DFT results

RhAl [Pm-3m], free-standing 1.04 nm thick (100) film, 7 atomic layers, both faces Al-terminated
functional: r²SCAN
remark: this method missed its lab check on elements' work functions; the relaxation wasn't fully converged; magnetic here, unlike the bulk, perhaps spuriously
WF: 3.97 eV

Br-adsorbed NiAl(110) (θ = 13.0 Br/nm², initially adsorbate-free surface), 0.92 nm² slab cell
functional: RPBE//r2SCAN+rVV10
remark: a rebuilt layer, which a real surface needn't reach; r2SCAN+rVV10 missed its lab check on level shifts
work function (WF): 5.84 eV
Φ(modified) − Φ(unmodified): 1.22 eV

CHC-covered Mo/N-terminated β-Mo2N(001) surface, slab cell with a surface area of 1.08 nm²
functional: rev-vdW-DF2
remark: the surface itself rearranges; a forced packing, past saturation
eΦ at an adsorbate coverage of 13.0 per nm²: 3.84 eV
layer-averaged Bader charge of the adsorbates at a surface density of 13.0 nm⁻²: -0.60 e

pseudomorphic V on bare WC(0001), ending in W, 1 monolayer
functional: r2SCAN+rVV10
work function (WF): 3.55 eV
minimum first-layer–substrate W distance: 2.73 Å
Bader partial charge per atom in the first layer: 0.26 e
abs(ms) per atom in the topmost layer, Hirshfeld partitioning: 2.74 μ_B
surface-layer d-band centre with respect to the Fermi level: 0.92 eV